Calculated properties

r2SCAN+rVV10 gives NMe3 adsorbed on fluorinated monoclinic HfO2(-111), with 18.3 F per nm² (adsorbed without dissociation, 0.76/nm²) (remark: the surface is metastable, as it has a lower form; a bond of the surface opens) a d_min(N_ads-Hf_surf) of 2.44 Å, a largest Δr(C–N) upon adsorption of 0.042 Å and a largest Δr(C–H) upon adsorption of -0.013 Å.